Relaxed structures from a DFT study of In2O3 (Ia-3); bixbyite-type structure, in shear on (011) along [11-1]

They can include metastable forms, forms that only their symmetry keeps from distorting, and reference structures, such as a clean host or a free molecule. Many lattices were held, and may come from another functional.

The crystal (In2O3), relaxed in RPBE with its shear strain held at 3.5% and its other strains free:
{"group": "P-1", "cell": {"a": 8.902, "b": 8.986, "c": 8.988, "alpha": 109.41, "beta": 107.95, "gamma": 110.2}, "sites": [["In", "1b", 0, 0, 0.5], ["In", "1c", 0, 0.5, 0], ["In", "1d", 0.5, 0, 0], ["In", "1h", 0.5, 0.5, 0.5], ["In", "2i", 0.0333, 0.7502, 0.784], ["In", "2i", 0.2168, 0.9657, 0.2505], ["In", "2i", 0.2481, 0.7145, 0.4653], ["In", "2i", 0.2502, 0.2161, 0.9659], ["In", "2i", 0.2862, 0.5357, 0.7511], ["In", "2i", 0.4649, 0.2492, 0.7147], ["O", "2i", 0.0071, 0.0439, 0.2703], ["O", "2i", 0.0368, 0.4938, 0.7646], ["O", "2i", 0.0438, 0.2735, 0.005], ["O", "2i", 0.225, 0.4549, 0.4628], ["O", "2i", 0.228, 0.2716, 0.7345], ["O", "2i", 0.2324, 0.9607, 0.5057], ["O", "2i", 0.2696, 0.7748, 0.7303], ["O", "2i", 0.2696, 0.0064, 0.0429], ["O", "2i", 0.2726, 0.7353, 0.2286], ["O", "2i", 0.4544, 0.4604, 0.229], ["O", "2i", 0.4632, 0.2273, 0.4565], ["O", "2i", 0.4925, 0.7637, 0.0377]]}

The crystal (In2O3), relaxed in RPBE with its shear strain held at 7% and its other strains free:
{"group": "P-1", "cell": {"a": 8.825, "b": 8.978, "c": 8.985, "alpha": 109.23, "beta": 106.46, "gamma": 110.97}, "sites": [["In", "1b", 0, 0, 0.5], ["In", "1c", 0, 0.5, 0], ["In", "1d", 0.5, 0, 0], ["In", "1h", 0.5, 0.5, 0.5], ["In", "2i", 0.0324, 0.7502, 0.7835], ["In", "2i", 0.2182, 0.9661, 0.2513], ["In", "2i", 0.2462, 0.7133, 0.4653], ["In", "2i", 0.2503, 0.2167, 0.9664], ["In", "2i", 0.2881, 0.5371, 0.7523], ["In", "2i", 0.4645, 0.2485, 0.7139], ["O", "2i", 0.008, 0.0438, 0.2685], ["O", "2i", 0.0361, 0.4941, 0.7639], ["O", "2i", 0.0438, 0.2753, 0.0041], ["O", "2i", 0.222, 0.4542, 0.4637], ["O", "2i", 0.2277, 0.2709, 0.7343], ["O", "2i", 0.2302, 0.9591, 0.5053], ["O", "2i", 0.2675, 0.0062, 0.0417], ["O", "2i", 0.2731, 0.7367, 0.2294], ["O", "2i", 0.2737, 0.778, 0.7329], ["O", "2i", 0.4525, 0.4586, 0.2303], ["O", "2i", 0.4641, 0.2271, 0.4572], ["O", "2i", 0.4911, 0.7614, 0.0373]]}

The crystal (In2O3), relaxed in RPBE with its shear strain held at 10.5% and its other strains free:
{"group": "P-1", "cell": {"a": 8.757, "b": 8.963, "c": 8.982, "alpha": 108.92, "beta": 105.01, "gamma": 111.75}, "sites": [["In", "1b", 0, 0, 0.5], ["In", "1c", 0, 0.5, 0], ["In", "1d", 0.5, 0, 0], ["In", "1h", 0.5, 0.5, 0.5], ["In", "2i", 0.0316, 0.7499, 0.7828], ["In", "2i", 0.22, 0.967, 0.2524], ["In", "2i", 0.2441, 0.7121, 0.4655], ["In", "2i", 0.2504, 0.2173, 0.9672], ["In", "2i", 0.29, 0.5385, 0.7535], ["In", "2i", 0.4641, 0.2477, 0.7132], ["O", "2i", 0.0092, 0.0439, 0.2666], ["O", "2i", 0.0355, 0.4944, 0.7636], ["O", "2i", 0.0442, 0.2773, 0.0038], ["O", "2i", 0.2187, 0.4536, 0.4648], ["O", "2i", 0.2272, 0.2699, 0.734], ["O", "2i", 0.228, 0.9574, 0.5051], ["O", "2i", 0.266, 0.0061, 0.0407], ["O", "2i", 0.2741, 0.7389, 0.2309], ["O", "2i", 0.278, 0.7815, 0.7353], ["O", "2i", 0.4507, 0.4569, 0.2316], ["O", "2i", 0.465, 0.2274, 0.458], ["O", "2i", 0.4896, 0.7584, 0.0366]]}

The crystal (In2O3), relaxed in RPBE with its shear strain held at 14% and its other strains free:
{"group": "P-1", "cell": {"a": 8.701, "b": 8.941, "c": 8.976, "alpha": 108.45, "beta": 103.6, "gamma": 112.54}, "sites": [["In", "1b", 0, 0, 0.5], ["In", "1c", 0, 0.5, 0], ["In", "1d", 0.5, 0, 0], ["In", "1h", 0.5, 0.5, 0.5], ["In", "2i", 0.0306, 0.7493, 0.7816], ["In", "2i", 0.2227, 0.9689, 0.2543], ["In", "2i", 0.2421, 0.7108, 0.4659], ["In", "2i", 0.2504, 0.2181, 0.9684], ["In", "2i", 0.2919, 0.5398, 0.7549], ["In", "2i", 0.4639, 0.2471, 0.713], ["O", "2i", 0.011, 0.0443, 0.2648], ["O", "2i", 0.0351, 0.4946, 0.7636], ["O", "2i", 0.0454, 0.2796, 0.0044], ["O", "2i", 0.215, 0.4531, 0.4664], ["O", "2i", 0.2257, 0.9555, 0.505], ["O", "2i", 0.2266, 0.2686, 0.7337], ["O", "2i", 0.2647, 0.006, 0.0401], ["O", "2i", 0.2757, 0.742, 0.2331], ["O", "2i", 0.2824, 0.7851, 0.7378], ["O", "2i", 0.449, 0.4553, 0.2331], ["O", "2i", 0.4659, 0.2282, 0.459], ["O", "2i", 0.4879, 0.7548, 0.0356]]}

The crystal (In2O3), relaxed in RPBE with its shear strain held at 17.5% and its other strains free:
{"group": "P-1", "cell": {"a": 8.657, "b": 8.912, "c": 8.972, "alpha": 107.81, "beta": 102.26, "gamma": 113.27}, "sites": [["In", "1b", 0, 0, 0.5], ["In", "1c", 0, 0.5, 0], ["In", "1d", 0.5, 0, 0], ["In", "1h", 0.5, 0.5, 0.5], ["In", "2i", 0.0294, 0.7482, 0.7798], ["In", "2i", 0.2272, 0.973, 0.2579], ["In", "2i", 0.24, 0.7098, 0.4663], ["In", "2i", 0.2508, 0.219, 0.9701], ["In", "2i", 0.2936, 0.5411, 0.7563], ["In", "2i", 0.4641, 0.2472, 0.7135], ["O", "2i", 0.0139, 0.0453, 0.2637], ["O", "2i", 0.035, 0.4946, 0.764], ["O", "2i", 0.0491, 0.2839, 0.0078], ["O", "2i", 0.2109, 0.4528, 0.4681], ["O", "2i", 0.2229, 0.9535, 0.5051], ["O", "2i", 0.2266, 0.2674, 0.734], ["O", "2i", 0.2635, 0.0054, 0.0397], ["O", "2i", 0.2784, 0.7466, 0.2364], ["O", "2i", 0.2867, 0.7891, 0.7403], ["O", "2i", 0.4479, 0.4539, 0.2352], ["O", "2i", 0.4671, 0.2293, 0.4606], ["O", "2i", 0.486, 0.7506, 0.0342]]}

The crystal (In2O3), relaxed in RPBE with its shear strain held at 21% and its other strains free:
{"group": "P-1", "cell": {"a": 8.627, "b": 8.871, "c": 8.972, "alpha": 106.97, "beta": 101.03, "gamma": 113.78}, "sites": [["In", "1b", 0, 0, 0.5], ["In", "1c", 0, 0.5, 0], ["In", "1d", 0.5, 0, 0], ["In", "1h", 0.5, 0.5, 0.5], ["In", "2i", 0.0272, 0.7459, 0.7762], ["In", "2i", 0.2367, 0.9819, 0.2653], ["In", "2i", 0.2373, 0.7089, 0.4665], ["In", "2i", 0.2515, 0.2199, 0.9727], ["In", "2i", 0.2946, 0.542, 0.7577], ["In", "2i", 0.4654, 0.2487, 0.7157], ["O", "2i", 0.0191, 0.0475, 0.2643], ["O", "2i", 0.0347, 0.4931, 0.7644], ["O", "2i", 0.0574, 0.2918, 0.0168], ["O", "2i", 0.2069, 0.453, 0.4705], ["O", "2i", 0.2206, 0.9522, 0.5061], ["O", "2i", 0.2272, 0.2662, 0.736], ["O", "2i", 0.2623, 0.0044, 0.0406], ["O", "2i", 0.2821, 0.7531, 0.2405], ["O", "2i", 0.2898, 0.7926, 0.7424], ["O", "2i", 0.4484, 0.453, 0.2383], ["O", "2i", 0.4701, 0.2316, 0.464], ["O", "2i", 0.4838, 0.7465, 0.0317]]}

The crystal (In2O3), relaxed in RPBE with its shear strain held at 24.5% and its other strains free:
{"group": "P-1", "cell": {"a": 8.645, "b": 8.787, "c": 8.981, "alpha": 105.77, "beta": 99.98, "gamma": 113.44}, "sites": [["In", "1b", 0, 0, 0.5], ["In", "1c", 0, 0.5, 0], ["In", "1d", 0.5, 0, 0], ["In", "1h", 0.5, 0.5, 0.5], ["In", "2i", 0.0198, 0.7388, 0.7639], ["In", "2i", 0.2394, 0.7114, 0.4689], ["In", "2i", 0.2507, 0.9962, 0.2769], ["In", "2i", 0.2693, 0.2393, 0.9942], ["In", "2i", 0.2904, 0.5396, 0.7595], ["In", "2i", 0.4626, 0.2439, 0.718], ["O", "2i", 0.0294, 0.4864, 0.7622], ["O", "2i", 0.0392, 0.0642, 0.2835], ["O", "2i", 0.0647, 0.297, 0.0298], ["O", "2i", 0.2084, 0.4568, 0.4768], ["O", "2i", 0.2222, 0.9548, 0.5119], ["O", "2i", 0.2317, 0.267, 0.7515], ["O", "2i", 0.2682, 0.013, 0.0489], ["O", "2i", 0.2873, 0.7934, 0.7447], ["O", "2i", 0.2899, 0.7635, 0.2486], ["O", "2i", 0.4543, 0.458, 0.2427], ["O", "2i", 0.4738, 0.7388, 0.0256], ["O", "2i", 0.474, 0.2351, 0.4693]]}

The crystal (In2O3), relaxed in RPBE with its shear strain held at 23.63% and its other strains free:
{"group": "P-1", "cell": {"a": 8.617, "b": 8.833, "c": 8.978, "alpha": 106.17, "beta": 100.19, "gamma": 114.0}, "sites": [["In", "1b", 0, 0, 0.5], ["In", "1c", 0, 0.5, 0], ["In", "1d", 0.5, 0, 0], ["In", "1h", 0.5, 0.5, 0.5], ["In", "2i", 0.0234, 0.742, 0.7702], ["In", "2i", 0.236, 0.7091, 0.4671], ["In", "2i", 0.2453, 0.9904, 0.2722], ["In", "2i", 0.2538, 0.2217, 0.9772], ["In", "2i", 0.2947, 0.5426, 0.7593], ["In", "2i", 0.4667, 0.2502, 0.7184], ["O", "2i", 0.0258, 0.0519, 0.2682], ["O", "2i", 0.0338, 0.4906, 0.7647], ["O", "2i", 0.0651, 0.2986, 0.0261], ["O", "2i", 0.2035, 0.4537, 0.4731], ["O", "2i", 0.2191, 0.9517, 0.5072], ["O", "2i", 0.2287, 0.2656, 0.7404], ["O", "2i", 0.263, 0.0051, 0.0434], ["O", "2i", 0.2864, 0.7593, 0.2451], ["O", "2i", 0.2904, 0.7946, 0.7439], ["O", "2i", 0.4499, 0.4531, 0.2411], ["O", "2i", 0.473, 0.2342, 0.4673], ["O", "2i", 0.4809, 0.743, 0.029]]}

The crystal (In2O3), relaxed in RPBE with its shear strain held at 22.75% and its other strains free:
{"group": "P-1", "cell": {"a": 8.619, "b": 8.845, "c": 8.974, "alpha": 106.45, "beta": 100.46, "gamma": 113.94}, "sites": [["In", "1b", 0, 0, 0.5], ["In", "1c", 0, 0.5, 0], ["In", "1d", 0.5, 0, 0], ["In", "1h", 0.5, 0.5, 0.5], ["In", "2i", 0.0249, 0.7435, 0.7723], ["In", "2i", 0.2364, 0.709, 0.467], ["In", "2i", 0.2424, 0.9876, 0.2699], ["In", "2i", 0.2533, 0.2216, 0.976], ["In", "2i", 0.2946, 0.5422, 0.7587], ["In", "2i", 0.4661, 0.2494, 0.7173], ["O", "2i", 0.0235, 0.0503, 0.2668], ["O", "2i", 0.0339, 0.4914, 0.7643], ["O", "2i", 0.0624, 0.2963, 0.023], ["O", "2i", 0.205, 0.4535, 0.4724], ["O", "2i", 0.2199, 0.9521, 0.5071], ["O", "2i", 0.2281, 0.2658, 0.7388], ["O", "2i", 0.2626, 0.0049, 0.0423], ["O", "2i", 0.2846, 0.7571, 0.2434], ["O", "2i", 0.2905, 0.794, 0.7435], ["O", "2i", 0.4493, 0.4532, 0.2401], ["O", "2i", 0.472, 0.2333, 0.4661], ["O", "2i", 0.4818, 0.7441, 0.03]]}
